trigonal InNa3Cl6, Te atom occupying a Cl lattice site (Te_Cl), 1 of 24 replaced by PET-OMat-S (machine-learned potential) => substitution energy 3.2 eV
KGeVCl6 (space group P312) by r2SCAN (remark: doubtful) => hole mass (harmonic mean over directions) 3.172 m_e
In2Sc2La2O (space group I4/mmm), neutral vacant O site (Va_O), calculated in a cell of 35 atoms by r2SCAN => density of states within about 0.4 eV of the Fermi level 0.620 states/eV per atom
TiSi2 (space group C2/c), Nb substituting for Ti, 1 in 10 by r2SCAN => substitution energy 0.4 eV
ZrSSe (space group Pnma) by r2SCAN => energy of formation -1.6 eV per atom
Ga4Te2SeS, ultrathin sheet by PBEsol => electron affinity 4.0 eV
Tl2ReBr6 (space group C2/m), sheet, 2 layers by HSEsol (remark: not the ground state) => net moment 0.3 μB per atom
Sn2NbTaS4Se4 (space group P-1) by HSE12s (remark: doubtful: it includes the strain energy of another functional's geometry) => energy of mixing from NbSnS2Se2 and TaSnS2Se2 in the C2/m structure -1.842 meV/atom
Pt7Rh3 (space group C2/m) by HISS => density of states within about 0.2 eV of the Fermi level 1.174 states/eV per atom
TaHf2VC4 (space group R-3m), Zr atom occupying a Hf lattice site (Zr_Hf), 1 of 8 replaced by PBEsol => density of states within about 0.4 eV of the Fermi level 0.331 states/eV per atom
NiPdGe (space group P21/m) by PBEsol+DMFT => largest lasting moment of a d shell in the paramagnet 0.012 μB, largest instantaneous moment of a d shell 0.969 μB, mass enhancement of the quasiparticles 1.140
CoLa2Si (space group R3m) by PBEsol => lattice constant a 4.039 Å, lattice constant c 22.64 Å
Sc6O3N2 (space group C2/m) by r2SCAN => calculated band gap 0.0 eV
SnCa2O4 (space group Pbam), Y atom occupying a Ca lattice site (Y_Ca), 1 of 8 replaced by r2SCAN => substitution energy 0.1 eV
AgCo3 (space group P-6m2), Zn atom occupying an Ag lattice site (Zn_Ag), 1 of 9 replaced by PBEsol => density of states within about 0.4 eV of the Fermi level 0.971 states/eV per atom, spin polarisation near the Fermi level -54.04 %, net spin moment of the cell 41.52 μB, largest spin moment on one atom 1.633 μB
Ta3NbS8 (space group Immm) by r2SCAN => mean distance from Ta to its 6 nearest neighbours 2.446 Å
Sn3HfS3Se5 (space group P3m1), As atom occupying a S lattice site (As_S) (site 3 of 3), 1 of 9 replaced by LDA (remark: doubtful: it includes the strain energy of another functional's geometry) => substitution energy 1.7 eV
RuB (space group Immm), (100) surface, 4.3 Å film by HSE06 => density of states within about 0.2 eV of the Fermi level 0.260 states/eV per atom
ordered AlP0.875As0.125 (space group Amm2), Ga atom occupying an Al lattice site (Ga_Al) (site 6 of 6), 1 of 16 replaced by r2SCAN => calculated widest gap near the Fermi level 1.799 eV, calculated gap between filled and empty levels 1.799 eV
Cd2MgTe3 (space group Cmc21), (110) facet, 4.5 Å thick layer by GAM (remark: doubtful: it includes the strain energy of another functional's geometry) => surface energy 0.2 J/m²
Cr8N (space group P42/mnm), (100) facet, 8.2 Å thick layer by PBEsol => work function 4.9 eV
L12 FePd3 (space group Pm-3m), Ru substituting for Fe, 1 in 8 by r2SCAN (remark: doubtful) => net spin moment of the cell 34.04 μB
ordered Sb2Se1.5Te1.5 (space group Cm), I atom occupying a Te lattice site (I_Te) (site 2 of 3), 1 of 9 replaced by rVV10 => substitution energy -0.3 eV
Ti8C6SbAs (space group P2/m) by PBEsol => volume 12 Å³ per atom
InAg3Mg4 (space group P4/mmm), neutral vacant In site (Va_In), calculated in a cell of 64 atoms by r2SCAN => density of states within about 0.4 eV of the Fermi level 0.257 states/eV per atom
Y3CeS6 (space group P21/m), (010) facet, 3.9 Å thick layer by HSE06 (remark: doubtful: this k-mesh is coarse for a metal) => electron affinity 3.2 eV
InAl4As4Sb (space group R3m), neutral Cu interstitial, 40-atom cell by LDA (remark: doubtful) => net spin moment of the cell 0.032 μB, largest spin moment on one atom 0.004 μB
CoAgCs2I4Cl2 (space group C2/m) by HSE06 => hole mass (harmonic mean over directions) 1.459 m_e, energy of mixing from Cs2AgCoCl6 and Cs2AgCoI6 in the P-3m1 structure 2.945 meV/atom
La2Pt3NiSi4 (space group P-4m2) by PBEsol => density of states within about 0.4 eV of the Fermi level 0.548 states/eV per atom
A15 Mo3Al (space group Pm-3n), Co substituting for Mo, 8.33% Co by PBEsol => density of states within about 0.4 eV of the Fermi level 0.598 states/eV per atom
CaC6 (space group R-3m), (10-10) surface, 3.7 Å film by r²SCAN+D3(BJ) => surface energy 2.3 J/m²
AlAg2BO4 (space group I-4), (100) facet, 7.2 Å thick layer by r2SCAN => electron affinity 4.2 eV